Calculated properties

| formula | case | theory | remark | result |
|---|---|---|---|---|
| cyclo[CCH(O)CH₂CH₂CCHCHCH₂]_ad + O_ad → cyclo[CCH(O)CH₂CH₂CCHCHCH]_ad + OH_ad on the (100) surface of Rh | - | harmonic transition-state theory on optB88-vdW//rev-vdW-DF2 | the same calculation in rev-vdW-DF2 missed its lab check on barriers | log10 of the forward rate constant in s⁻¹ (200 °C, per site at unit coverages) 2.0; log10 of the forward rate constant in s⁻¹ (300 °C, per site at unit coverages) 3.9; log10 of the forward rate constant in s⁻¹ (400 °C, per site at unit coverages) 5.3; log10 of the backward rate constant in s⁻¹ (300 °C, per site at unit coverages) 1.1 |
| CHCHCHCHCHCH* + O* → CHCHCHCHCCH* + OH* on W(110) | - | harmonic transition-state theory on rev-vdW-DF2 | this method missed its lab check on barriers | log10 of the forward rate constant in s⁻¹ (200 °C, per site at unit coverages) -2.5; log10 of the forward rate constant in s⁻¹ (300 °C, per site at unit coverages) 0.3; log10 of the forward rate constant in s⁻¹ (400 °C, per site at unit coverages) 2.2; log10 of the backward rate constant in s⁻¹ (300 °C, per site at unit coverages) 3.2 |
| elementary step *BH → *B + *H on Pt(111) | - | harmonic transition-state theory on optB88-vdW//rev-vdW-DF2 | the same calculation in rev-vdW-DF2 missed its lab check on barriers | log10 of the forward rate constant in s⁻¹ (200 °C) 6.3; log10 of the forward rate constant in s⁻¹ (300 °C) 7.5; log10 of the forward rate constant in s⁻¹ (400 °C) 8.3; log10 of the backward rate constant in s⁻¹ (300 °C, per site at unit coverages) 10.6 |
| H elimination from adsorbed CHOH to adsorbed HCO on Si-terminated ZrSi₂(021) (lattice axes c < a < b) | - | harmonic transition-state theory on r2SCAN+rVV10//rev-vdW-DF2 | the same calculation in rev-vdW-DF2 missed its lab check on barriers | log10 of the forward rate constant in s⁻¹ (200 °C) 8.5; log10 of the forward rate constant in s⁻¹ (300 °C) 9.3; log10 of the forward rate constant in s⁻¹ (400 °C) 9.8; log10 of the backward rate constant in s⁻¹ (300 °C, per site at unit coverages) 1.9 |
| NH₃_ads + O_ads → NH₂_ads + OH_ads on mixed Si/Ti-terminated C54-TiSi₂(131) (a < b < c) | - | harmonic transition-state theory on RPBE//rev-vdW-DF2 | - | log10 of the forward rate constant in s⁻¹ (200 °C, per site at unit coverages) -1.5; log10 of the forward rate constant in s⁻¹ (300 °C, per site at unit coverages) 0.8; log10 of the forward rate constant in s⁻¹ (400 °C, per site at unit coverages) 2.4; log10 of the backward rate constant in s⁻¹ (300 °C, per site at unit coverages) 6.6 |
| reaction Cu(hfac)(cod)* → Cu(CF3C(O)CC(CF3)O)(cod)* + H* on Al-terminated θ-CuAl2(001) precovered with 1.6 CH3CH(CH2)CH3 per nm² | 1.83 nm² cell, cod: 1,5-cyclooctadiene, hfac: hexafluoroacetylacetonate | harmonic transition-state theory on rev-vdW-DF2 | this method missed its lab check on clean surfaces' barriers; the surface itself rearranges; an adsorbed state may be short-lived; it may split as it lands; the layer has a lower arrangement that the search missed; the layer rearranges into a lower form than its reference; may be too fast, as any rise to the separated fragments isn't counted | log10 of the forward rate constant in s⁻¹ (200 °C) -7.0; log10 of the forward rate constant in s⁻¹ (300 °C) -3.4; log10 of the forward rate constant in s⁻¹ (400 °C) -0.8 |
| conversion of adsorbed Hf(NH₂)Br₃ to adsorbed Hf(HBr)(NH)Br₂ on the Hf/N-terminated HfN(100) surface | - | harmonic transition-state theory on rev-vdW-DF2 | this method missed its lab check on barriers | log10 of the forward rate constant in s⁻¹ (200 °C) -16.6; log10 of the forward rate constant in s⁻¹ (300 °C) -11.1; log10 of the forward rate constant in s⁻¹ (400 °C) -7.2; log10 of the backward rate constant in s⁻¹ (300 °C) 10.8 |
| CH₃OH* → CH₂OH* + H* on acac-precovered Ir(111) (3.1 acac/nm²) | 1.61 nm² cell, acac: acetylacetonate | harmonic transition-state theory on rev-vdW-DF2 | this method missed its lab check on clean surfaces' barriers; the layer has a lower arrangement that the search missed; the search may have missed a lower arrangement of the layer | log10 of the forward rate constant in s⁻¹ (200 °C) -2.5; log10 of the forward rate constant in s⁻¹ (300 °C) -0.3; log10 of the forward rate constant in s⁻¹ (400 °C) 1.3; log10 of the reaction probability per collision from the gas (300 °C, if the layer doesn't block it) -12.6 |
| the reaction MoH2* + H* → MoH* + H2* on Mo/Si-terminated tetragonal MoSi2(110) | - | harmonic transition-state theory on optB88-vdW//rev-vdW-DF2 | the same calculation in rev-vdW-DF2 missed its lab check on barriers; the saddle has no imaginary mode on a rigid slab | log10 of the forward rate constant in s⁻¹ (200 °C, per site at unit coverages) 5.1; log10 of the forward rate constant in s⁻¹ (300 °C, per site at unit coverages) 6.3; log10 of the forward rate constant in s⁻¹ (400 °C, per site at unit coverages) 7.2; log10 of the backward rate constant in s⁻¹ (300 °C, per site at unit coverages) 12.5 |
| reaction Cu(hfac)2* + O* → Cu(hfac)* + CF3C(O)2CHC(CF3)O* on Cu(111) | hfac: hexafluoroacetylacetonate | harmonic transition-state theory on r2SCAN+rVV10//rev-vdW-DF2 | the same calculation in rev-vdW-DF2 missed its lab check on barriers; only an estimate, as no saddle converged | log10 of the forward rate constant in s⁻¹ (200 °C, per site at unit coverages) 6.5; log10 of the forward rate constant in s⁻¹ (300 °C, per site at unit coverages) 7.5; log10 of the forward rate constant in s⁻¹ (400 °C, per site at unit coverages) 8.1; log10 of the backward rate constant in s⁻¹ (300 °C, per site at unit coverages) 6.7 |
| reaction Ni(tmeda)Cl2* + Al(CH3)2* → Ni(tmeda)Cl* + Al(CH3)2Cl* on Ni(111) | tmeda: tetramethylethylenediamine | harmonic transition-state theory on RPBE//rev-vdW-DF2 | the path may rise further; only an estimate, as no saddle converged | log10 of the forward rate constant in s⁻¹ (200 °C, per site at unit coverages) 12.7; log10 of the forward rate constant in s⁻¹ (300 °C, per site at unit coverages) 12.7; log10 of the forward rate constant in s⁻¹ (400 °C, per site at unit coverages) 12.7 |
| reaction Co(cyclo[CCHCHCHCH])* → Co* + cyclo[CCHCHCHCH]* on Co/Si-terminated CoSi2(110) | - | harmonic transition-state theory on RPBE//rev-vdW-DF2 | the saddle has no imaginary mode on a rigid slab | log10 of the forward rate constant in s⁻¹ (200 °C) 8.5; log10 of the forward rate constant in s⁻¹ (300 °C) 9.2; log10 of the forward rate constant in s⁻¹ (400 °C) 9.8; log10 of the backward rate constant in s⁻¹ (300 °C, per site at unit coverages) 6.8 |